First-principles data

## polar Pca2₁ Hf0.5Zr0.5O2 containing Sc on 6.25% of cation sites together with compensating O-site vacancies on 1.56% of O sites, film orientation (111), biaxial strain -3%, one Hf15Zr15Sc2O63 SQS, switching path: uniform, via tetragonal
DFT (LDA) results
remark: not checked against measurements
E_reversed − E_initial (dopants fixed in place): 1.6 meV per formula unit
spontaneous polarisation along c, taken as half the switched charge: 56.1 μC/cm2

## Ga2LiPt (Fm-3m, #225)
DFT (r2SCAN) results
remark: not checked against measurements
percentage Ga p character of the projected density of states at the Fermi level: 64 %
percentage Ga d character of the projected density of states at the Fermi level: 1 %

## β-Si3N4(0001) surface with 6.0 NH2/nm² and 6.0 NH/nm², reaction N-H* + N-SiH2Cl* → (N)2SiH2* + HCl (later ligand exchange; following N-H* + SiH2Cl2 → N-SiH2Cl* + HCl; the grafted Si is bonded to one NH of the surface), lateral cell area of 1.50 nm²
ωB97M-V//r2SCAN+rVV10 results
remark: not checked against measurements
ΔEr at the best site identified, products at infinite separation: 1.08 eV

## Ru(0001), with a quarter layer of O in hcp hollows (2×2), Cl atom (bonded to Ta; one of 2 alike) of intact adsorbed TaCl5, coverage 0.99 per nm²
PBEsol ΔSCF on r2SCAN+rVV10 geometries results
remark: its lab check passed, but had no case like this
Cl 2p3/2 binding energy (referenced to the Fermi level, calibrated to one measured line): 197.97 eV

## the gas-phase addition MoO2F2 + H2 → MoH(O)(OH)F2
ωB97X-D3(BJ) results
product-state d_H–H of the scissile bond after cleavage: 2.49 Å
product-state H–H bond order from Mayer analysis (bond broken in the reaction): 0.00
length of the newly formed Mo–H bond in the product: 1.68 Å
Mayer bond order (MBO) of the newly formed Mo–H bond in the product: 0.93
length of the newly formed H–O bond in the product: 0.96 Å
Mayer bond order (MBO) of the newly formed H–O bond in the product: 0.95

## the gas-phase dissociative electron attachment e⁻ + AsCl2(NHMe) → AsCl(NHMe)⁻ + Cl
B2GP-PLYP-D3(BJ)//ωB97X-D3(BJ) results
remark: not checked against measurements
minimum energy thermochemically required for the reaction at 0 K: 1.94 eV

## anatase TiO2 (I41/amd), interstitial Ru
DD-RSH-CAM results
remark: a lower state may be missing; less sure for a partly filled d or f shell; an unsure finite-size correction; the guest may have taken a host atom's site; this method missed its lab check
(+6/+5) transition level above the valence band: 0.95 eV
(+6/+5) transition level below the conduction band: 3.71 eV

## HCO⁻ formation by electron attachment to gas-phase HCOCl with loss of a neutral chlorine atom
ωB97M-V//ωB97X-D3(BJ) results
remark: not checked against measurements
minimum energy thermochemically required for the reaction at 0 K: 3.19 eV

## reaction MnBr(CO)4(g) + e⁻ → Mn(CO)4⁺(g) + Br⁻(g) + e⁻
B2GP-PLYP-D3(BJ)//ωB97X-D3(BJ) results
remark: not checked against measurements; a ground state's spin is unsure
minimum energy thermochemically required for the reaction at 0 K: 8.00 eV

## F-terminated α-cristobalite SiO2(101) surface (4.9 F/nm²) after adsorption of 4.9 HF molecules per nm², A = 1.63 nm² per surface cell
r2SCAN+rVV10 results
remark: a rebuilt layer, which a real surface needn't reach
mean net atomic charge (Bader) of added H with 1 O neighbours: 0.64 e
average H-O distance for added H with 1 bonded O neighbors: 0.975 Å

## gadolinium-doped wurtzite Al0.83Sc0.17N (4.17% of cation sites), stress-free, Al38Sc8Gd2N48 SQS supercell, one configuration, monodomain
r2SCAN+rVV10 results
remark: not checked against measurements
stiffness matrix element C11: 329 GPa
stiffness matrix element C12: 143 GPa
stiffness matrix element C13: 125 GPa
stiffness matrix element C33: 277 GPa
stiffness matrix element C44: 100 GPa

## gaseous GeH3(OSiMe3)⁻, doublet, anion of: (trimethylsiloxy)germane
ωB97X-D3(BJ) results
remark: the ion is at best metastable
stockholder (Hirshfeld) charge on Ge: 0.01 e
lowest Hirshfeld charge on a terminal H atom bonded to the central Ge: -0.18 e
maximum Hirshfeld charge among terminal H ligands on the Ge center: -0.13 e
Hirshfeld charge on the trimethylsiloxo ligand: -0.58 e
spin population (Hirshfeld) of the germanium atom: 0.57
minimum spin population (Hirshfeld) of a terminal hydrogen atom bound to the central germanium: 0.01

## zinc blende ZnO doped with 50% Mg on the cation sites, relaxed lattice parameters and positions (zero stress), one Zn24Mg24O48 SQS, no configurational averaging
DFT (r2SCAN) results
remark: not checked against measurements
total energy relative to the wurtzite structure: 36.4 meV per formula unit

## amorphous In-Zn oxide (In:Zn = 2:1), O atom (bonded to 3 In and 1 Zn; to 2 In and 1 Zn without the defect; 2.97 Å from the defect) at an O vacancy holding one H (charge -1; as H on metal; the missing O was bonded to 3 In; nearest metals In at 1.5 Å, In at 2.1 Å, In at 2.4 Å, Zn at 2.4 Å and In at 3.6 Å)
DFT (r2SCAN) results
remark: not checked against measurements; a learned potential made the glass; it may ionize in a larger cell; metals trap two of the electrons, and in HSE06 such forms are almost never as stable as charge +1; includes a lasting rearrangement of the glass; without the cell's charged background, about 0.2 eV higher per unit of positive charge; with the core hole its sign may differ
initial-state O 1s core-level binding energy shift relative to the O average in the defect-free film: 0.31 eV
initial-state O 1s core-level binding energy shift relative to the same atom in the defect-free structure: 0.48 eV

## a-Al2O3 with an OH site density of 7.2 sites/nm², reaction O-H* + MoCl5 → O-MoCl4* + HCl at a full inhibitor layer of hexafluoroacetylacetone (enol) (bound by Hhfac + OH* → C5HO2F6* + H2O; 2.7 per nm²), less one molecule per cell,, slab cell with a surface area of 1.11 nm²
HSE06-D3(BJ)//r2SCAN+rVV10 results
remark: not checked against measurements; one patch of a glass that a learned potential made; the slab has a lower form
ETS − E(separated reactants): -0.24 eV
energy barrier with respect to the adsorbed state: 0.60 eV
ΔETS, inhibited minus uninhibited surface, each at its best site: 1.20 eV
reaction energy to the adsorbed products, relative to the separated reactants: -0.27 eV
net reaction energy with reactants and products at infinite separation: -0.73 eV

## free pair of neutral sodium and cesium atoms, zero of energy at infinitely separated atoms, lowest electronic state obtained
scalar-relativistic LDA results
remark: not checked against measurements
E_int at R = 3.25 Å: -0.628 eV